At the rMS-RPBEl level, Hf2AgCu (P4/mmm) shows a density of states within about 0.2 eV of the Fermi level of 1.023 states/eV per atom and a mean Fermi velocity of 4.224 10⁵ m/s. At the PBEsol level, MgHfIrIn (F-43m, No. 216) shows a volume of 17.4 Å³/atom. At the r2SCAN level, Mo6AlSi (Pm-3, No. 200) shows a volume of 14.8 Å³/atom. At the SevenNet-0+D3(BJ) (machine-learned potential) level, ordered SnS1.5Te0.5 (P-3m1, No. 164) ((0001)-plane biaxial strain: +0.5%) (remark: without LO-TO splitting) shows a highest zone-center phonon frequency of 263 cm-1. At the PBEsol level, NaLaTe2 (P-3m1) shows a formation energy of -1.33 eV/atom. According to r2SCAN, Mn3N (P-6m2, No. 187) has a formation energy of 0.02 eV/atom. In experiments on Mn3N (phase not stated), the formation enthalpy is -31.2 kcal/mol, or -0.338 eV/atom (298 K). At the r2SCAN level, IrPtAg2Cu6 (Pm, No. 6) shows a mean distance from Pt to its 12 nearest neighbours of 2.671 Å and a mean distance from Ir to its 12 nearest neighbours of 2.663 Å. According to PBEsol, Pb2SnS2Te (P-3m1) (-1.2% uniaxial strain along [0001]) (remark: doubtful: the gap is so narrow that the bands may be crossed or inverted) has a calculated smallest direct gap of 0.110 eV. At the PBEsol level, Ga4Al2BAs7 (R3m, No. 160) (remark: without LO-TO splitting) shows a highest zone-center phonon frequency of 615 cm-1. According to rVV10, TlTeH (P-1, No. 2) ((100)-plane biaxial strain: +0.8%) has a lattice constant a of 4.555 Å, a lattice constant b of 4.593 Å, a lattice constant c of 9.994 Å, a density of 6.124 g/cm³, a mean distance to the nearest neighbour of 2.221 Å and a shortest distance from H to its first shell of neighbours of 0.753 Å. At the HSE06 level, TaRhCo (P6_3/mmc, No. 194) ((0001)-plane biaxial strain: -1.5%) shows a volume of 13.2 Å³/atom. At the r2SCAN level, Ga2SeS2 (Imm2, No. 44) (remark: doubtful) shows a mean electronic relative permittivity of 5.911 and a long-wavelength refractive index (mean over directions) of 2.431. At the PBEsol level, Sr2Sc2O5 (C2/m, No. 12) shows a hole mass (harmonic mean over directions) of 1.391 m_e, a shear modulus (Hill average) of 44.29 GPa, a Young's modulus (Hill average) of 113.4 GPa, a Poisson's ratio (Hill average) of 0.280 and a longitudinal speed of sound in a polycrystal of 5.739 km/s. According to PBEsol, In2GaAsSb2 (P3m1) (remark: without LO-TO splitting) has a highest zone-center phonon frequency of 212 cm-1. According to HSE06, Pb2SiGe2 (Cm, No. 8) has a volume of 28.7 Å³/atom. At the PET-OMat-S (machine-learned potential) level, Zr3AuAl3Si2 (P-62m) shows a formation energy of -0.63 eV/atom. According to r²SCAN+SOC, ZrCuInAl (Pmmm) has a density of states within about 0.2 eV of the Fermi level of 0.333 states/eV per atom and a mean Fermi velocity of 6.153 10⁵ m/s. At the PBEsol level, Fr2SnCl4 (I4/mmm, No. 139) (using the Fr2GeCl4 cell parameters) (remark: doubtful) shows a lowest optical phonon at the zone centre (negative if imaginary) of 31.20 cm⁻¹, a mean electronic relative permittivity of 5.418 and a long-wavelength refractive index (mean over directions) of 2.328. At the PBEsol level, TiMo2CN2 (P3m1, No. 156) shows a bulk modulus of 334 GPa. At the rigid-ion Morse (force field) level, Sr4CaO5 (I4/m) shows a volume of 16.3 Å³/atom. At the PBEsol level, Al5P3As2 (Imm2) (at 2 GPa) shows a volume of 20.9 Å³/atom. At the PET-MAD-S 1.6+D3(BJ) (machine-learned potential) level, MgLaCuP2 (P3m1) shows a volume of 20.3 Å³/atom. At the PBEsol level, ordered Si0.5Sn0.5 (P6_3mc, No. 186) (remark: without LO-TO splitting) shows a highest zone-center phonon frequency of 347 cm-1. At the HSE06 level, A15 Mo3Sn (Pm-3n, No. 223) ((001)-plane biaxial strain: -2%) shows a lowest optical phonon at the zone centre (negative if imaginary) of 106.0 cm⁻¹.